## KRh2As2 (I4/mmm), r2SCAN structure
LAK results
Sharvin conductance per unit area through the (001) plane: 0.100 ×10¹⁵ S/m²
Sharvin conductance per unit area through the (100) plane: 0.374 ×10¹⁵ S/m²
Sharvin conductance per unit area through the (110) plane: 0.361 ×10¹⁵ S/m²
Sharvin conductance per unit area through the (101) plane: 0.360 ×10¹⁵ S/m²
Sharvin conductance per unit area through the (111) plane: 0.354 ×10¹⁵ S/m²